DFT results

Calculations on the gas-phase dissociative ionization e⁻ + AlBr3(SMe2) → AlBr2(SMe2) + Br⁺ + 2 e⁻ with ωB97M-V//ωB97X-D3(BJ) (remark: not checked against measurements) yield a thermochemical threshold energy at 0 K of 16.22 eV.
With r2SCAN-D4//ωB97X-D3(BJ), we obtain for the gas-phase dissociative ionization e⁻ + SiH3Me → SiH2Me + H⁺ + 2 e⁻ (remark: not checked against measurements) a thermochemical threshold energy at 0 K of 17.35 eV.
Calculations on the gas-phase dissociative ionization e⁻ + ScCl2(NHMe) → ScCl2⁺ + NHMe + 2 e⁻ with B2GP-PLYP-D3(BJ)//ωB97X-D3(BJ) (remark: not checked against measurements) yield a thermochemical threshold energy at 0 K of 11.30 eV.
Calculations on the gas-phase reaction e + Nb(SH) → SH⁺ + Nb + 2e with CCSD(T)//ωB97X-D3(BJ) (remark: not checked against measurements) yield a thermochemical threshold energy at 0 K of 13.91 eV.
Calculations on the gas-phase dissociative electron attachment e⁻ + WCp2H → WCp2⁻ + H with ωB97M-V//ωB97X-D3(BJ) (remark: not checked against measurements) yield a thermochemical threshold energy at 0 K of 2.64 eV.
Calculations on the gas-phase dissociative ionization e⁻ + InCl2(OEt) → InCl(OEt)⁺ + Cl + 2 e⁻ with PBE0-D3(BJ)//ωB97X-D3(BJ) (remark: not checked against measurements) yield a thermochemical threshold energy at 0 K of 11.19 eV.
With B2GP-PLYP-D3(BJ)//ωB97X-D3(BJ), we obtain for the loss of O⁻ from TaOCl2 on gas-phase electron attachment to leave neutral TaCl2 (remark: not checked against measurements; a ground state's spin is unsure) a thermochemical threshold energy at 0 K of 6.89 eV.
With PBE0-D3(BJ)//ωB97X-D3(BJ), we obtain for the gas-phase dissociative electron attachment e⁻ + Si(CH2Ph)F3 → SiF3⁻ + CH2Ph (remark: not checked against measurements) a thermochemical threshold energy at 0 K of 1.30 eV.
Calculations on dissociative electron ionisation of an isolated C2F3Cl molecule into CFCl⁺, neutral CF2 and 2 outgoing electrons (parent molecule: chlorotrifluoroethylene) with ωB97M-V//ωB97X-D3(BJ) yield a thermochemical threshold energy at 0 K of 13.55 eV.
Calculations on the RuCl2⁻ + O dissociation channel of electron attachment to an isolated RuOCl2 molecule with CCSD(T)//ωB97X-D3(BJ) (remark: not checked against measurements; some of this molecule's thresholds have a large triples correction; a ground state's spin is unsure; spin-contaminated) yield a thermochemical threshold energy at 0 K of 1.72 eV.
Calculations on the gas-phase dissociative electron attachment e⁻ + ZrMe(OMe) → Zr(OMe) + CH3⁻ with ωB97M-V//ωB97X-D3(BJ) (remark: not checked against measurements; a ground state's spin is unsure) yield a thermochemical threshold energy at 0 K of 2.69 eV.
Calculations on dissociative electron ionisation of an isolated Ni(CO)3(PH3) molecule into Ni(CO)3⁺, neutral PH3 and 2 outgoing electrons with ωB97M-V//ωB97X-D3(BJ) (remark: not checked against measurements; far from the other functionals; the double hybrid and the other functionals disagree) yield a thermochemical threshold energy at 0 K of 8.42 eV.